First-principles data

AMSET without the carriers' screening of phonons (r2SCAN's bands fitted to HSE06's, with spin-orbit coupling) run on Zn3Al2Se6 (R3, rhombohedral) finished: share of polar phonons in the pure crystal's scattering of holes at 900 K = 94 %, ratio of the best axis's peak power factor with holes at 900 K by AMSET to the worst axis's at that doping = 2.0, peak power factor with holes at 900 K by AMSET along the best axis = 8.9 μW/(cm K²), conductivity with 10¹⁹ holes per cm³ at 900 K by AMSET = 4 S/cm, mobility with 10¹⁹ holes per cm³ at 900 K by AMSET = 3 cm²/(V s)
AMSET without the carriers' screening of phonons (r2SCAN's bands fitted to HSE06's, with spin-orbit coupling) run on Ca2W3O8 (Cm, monoclinic) finished: share of polar phonons in the pure crystal's scattering of holes at 900 K = 93 %, ratio of the best axis's peak power factor with holes at 900 K by AMSET to the worst axis's at that doping = 30.6, peak power factor with holes at 900 K by AMSET along the best axis = 3.4 μW/(cm K²), conductivity with 10¹⁹ holes per cm³ at 900 K by AMSET = 1 S/cm, mobility with 10¹⁹ holes per cm³ at 900 K by AMSET = 0.0 cm²/(V s)
AMSET without the carriers' screening of phonons (r2SCAN's bands fitted to HSE06's, with spin-orbit coupling) run on Ba4ZrO6 (R-3c, rhombohedral) finished: share of polar phonons in the pure crystal's scattering of holes at 900 K = 99 %, ratio of the best axis's peak power factor with holes at 900 K by AMSET to the worst axis's at that doping = 3.1, peak power factor with holes at 900 K by AMSET along the best axis = 1.6 μW/(cm K²), conductivity with 10¹⁹ holes per cm³ at 900 K by AMSET = 0.00 S/cm, mobility with 10¹⁹ holes per cm³ at 900 K by AMSET = 0.0 cm²/(V s)
AMSET without the carriers' screening of phonons (r2SCAN's bands fitted to HSE06's, with spin-orbit coupling) run on NbBr2Cl2 (Immm, orthorhombic) finished: share of polar phonons in the pure crystal's scattering of holes at 900 K = 81 %, ratio of the best axis's peak power factor with holes at 900 K by AMSET to the worst axis's at that doping = 20.2, peak power factor with holes at 900 K by AMSET along the best axis = 0.2 μW/(cm K²), conductivity with 10¹⁹ holes per cm³ at 900 K by AMSET = 0.00 S/cm, mobility with 10¹⁹ holes per cm³ at 900 K by AMSET = 0.0 cm²/(V s)
AMSET without the carriers' screening of phonons (r2SCAN's bands fitted to HSE06's, with spin-orbit coupling) run on SrTiGeO5 (P21/c, monoclinic) finished: share of polar phonons in the pure crystal's scattering of holes at 900 K = 97 %, ratio of the best axis's peak power factor with holes at 900 K by AMSET to the worst axis's at that doping = 3.5, peak power factor with holes at 900 K by AMSET along the best axis = 2.5 μW/(cm K²), conductivity with 10¹⁹ holes per cm³ at 900 K by AMSET = 0.00 S/cm, mobility with 10¹⁹ holes per cm³ at 900 K by AMSET = 0.0 cm²/(V s)
AMSET without the carriers' screening of phonons (r2SCAN's bands fitted to HSE06's, with spin-orbit coupling) run on Mg2CdSeS2 (Cmc21, orthorhombic) finished: share of polar phonons in the pure crystal's scattering of holes at 900 K = 91 %, ratio of the best axis's peak power factor with holes at 900 K by AMSET to the worst axis's at that doping = 2.6, peak power factor with holes at 900 K by AMSET along the best axis = 4.9 μW/(cm K²), conductivity with 10¹⁹ holes per cm³ at 900 K by AMSET = 1 S/cm, mobility with 10¹⁹ holes per cm³ at 900 K by AMSET = 1 cm²/(V s)
AMSET without the carriers' screening of phonons (r2SCAN's bands fitted to HSE06's, with spin-orbit coupling) run on ordered Hg0.4Cd0.4Zn0.2Te (I-4m2, tetragonal) finished: share of polar phonons in the pure crystal's scattering of holes at 900 K = 92 %, ratio of the best axis's peak power factor with holes at 900 K by AMSET to the worst axis's at that doping = 4.7, peak power factor with holes at 900 K by AMSET along the best axis = 15.0 μW/(cm K²), conductivity with 10¹⁹ holes per cm³ at 900 K by AMSET = 21 S/cm, mobility with 10¹⁹ holes per cm³ at 900 K by AMSET = 13 cm²/(V s)
AMSET without the carriers' screening of phonons (r2SCAN's bands fitted to HSE06's, with spin-orbit coupling) run on CdZnTe2 (I-42d) finished: share of polar phonons in the pure crystal's scattering of holes at 900 K = 92 %, ratio of the best axis's peak power factor with holes at 900 K by AMSET to the worst axis's at that doping = 1.0, peak power factor with holes at 900 K by AMSET along the best axis = 16.4 μW/(cm K²), conductivity with 10¹⁹ holes per cm³ at 900 K by AMSET = 28 S/cm, mobility with 10¹⁹ holes per cm³ at 900 K by AMSET = 18 cm²/(V s)
AMSET without the carriers' screening of phonons (r2SCAN's bands fitted to HSE06's, with spin-orbit coupling) run on Ba4TiO6 (R-3c, rhombohedral) finished: share of polar phonons in the pure crystal's scattering of holes at 900 K = 99 %, ratio of the best axis's peak power factor with holes at 900 K by AMSET to the worst axis's at that doping = 2.4, peak power factor with holes at 900 K by AMSET along the best axis = 1.6 μW/(cm K²), conductivity with 10¹⁹ holes per cm³ at 900 K by AMSET = 1 S/cm, mobility with 10¹⁹ holes per cm³ at 900 K by AMSET = 0.0 cm²/(V s)
AMSET without the carriers' screening of phonons (r2SCAN's bands fitted to HSE06's, with spin-orbit coupling) run on PbSiO3 (R-3, rhombohedral) finished: share of polar phonons in the pure crystal's scattering of holes at 900 K = 97 %, ratio of the best axis's peak power factor with holes at 900 K by AMSET to the worst axis's at that doping = 1.2, peak power factor with holes at 900 K by AMSET along the best axis = 3.2 μW/(cm K²), conductivity with 10¹⁹ holes per cm³ at 900 K by AMSET = 13 S/cm, mobility with 10¹⁹ holes per cm³ at 900 K by AMSET = 8 cm²/(V s)
AMSET without the carriers' screening of phonons (r2SCAN's bands fitted to HSE06's, with spin-orbit coupling) run on orthorhombic Ba2In2O5 finished: share of polar phonons in the pure crystal's scattering of holes at 900 K = 98 %, ratio of the best axis's peak power factor with holes at 900 K by AMSET to the worst axis's at that doping = 770.1, peak power factor with holes at 900 K by AMSET along the best axis = 4.2 μW/(cm K²), conductivity with 10¹⁹ holes per cm³ at 900 K by AMSET = 5 S/cm, mobility with 10¹⁹ holes per cm³ at 900 K by AMSET = 3 cm²/(V s)
AMSET without the carriers' screening of phonons (r2SCAN's bands fitted to HSE06's, with spin-orbit coupling) run on BeGeN2 (Pna21, orthorhombic) finished: share of polar phonons in the pure crystal's scattering of holes at 900 K = 97 %, ratio of the best axis's peak power factor with holes at 900 K by AMSET to the worst axis's at that doping = 1.3, peak power factor with holes at 900 K by AMSET along the best axis = 15.6 μW/(cm K²), conductivity with 10¹⁹ holes per cm³ at 900 K by AMSET = 7 S/cm, mobility with 10¹⁹ holes per cm³ at 900 K by AMSET = 4 cm²/(V s)
AMSET without the carriers' screening of phonons (r2SCAN's bands fitted to HSE06's, with spin-orbit coupling) run on KBaSb (P-62m) finished: share of polar phonons in the pure crystal's scattering of holes at 900 K = 93 %, ratio of the best axis's peak power factor with holes at 900 K by AMSET to the worst axis's at that doping = 25.1, peak power factor with holes at 900 K by AMSET along the best axis = 5.5 μW/(cm K²), conductivity with 10¹⁹ holes per cm³ at 900 K by AMSET = 3 S/cm, mobility with 10¹⁹ holes per cm³ at 900 K by AMSET = 2 cm²/(V s)
AMSET without the carriers' screening of phonons (r2SCAN's bands fitted to HSE06's, with spin-orbit coupling) run on cristobalite-like GeSe2 (I-42d, tetragonal) finished: share of polar phonons in the pure crystal's scattering of holes at 900 K = 89 %, ratio of the best axis's peak power factor with holes at 900 K by AMSET to the worst axis's at that doping = 1.3, peak power factor with holes at 900 K by AMSET along the best axis = 8.8 μW/(cm K²), conductivity with 10¹⁹ holes per cm³ at 900 K by AMSET = 6 S/cm, mobility with 10¹⁹ holes per cm³ at 900 K by AMSET = 4 cm²/(V s)
AMSET without the carriers' screening of phonons (r2SCAN's bands fitted to HSE06's, with spin-orbit coupling) run on Sc4C3 (I-43d, cubic) finished: share of polar phonons in the pure crystal's scattering of holes at 900 K = 98 %, ratio of the best axis's peak power factor with holes at 900 K by AMSET to the worst axis's at that doping = 1.0, peak power factor with holes at 900 K by AMSET along the best axis = 32.0 μW/(cm K²), conductivity with 10¹⁹ holes per cm³ at 900 K by AMSET = 122 S/cm, mobility with 10¹⁹ holes per cm³ at 900 K by AMSET = 76 cm²/(V s)
AMSET without the carriers' screening of phonons (r2SCAN's bands fitted to HSE06's, with spin-orbit coupling) run on CdAlSbSe (R3m, rhombohedral) finished: share of polar phonons in the pure crystal's scattering of holes at 900 K = 90 %, ratio of the best axis's peak power factor with holes at 900 K by AMSET to the worst axis's at that doping = 6.3, peak power factor with holes at 900 K by AMSET along the best axis = 15.3 μW/(cm K²), conductivity with 10¹⁹ holes per cm³ at 900 K by AMSET = 37 S/cm, mobility with 10¹⁹ holes per cm³ at 900 K by AMSET = 23 cm²/(V s)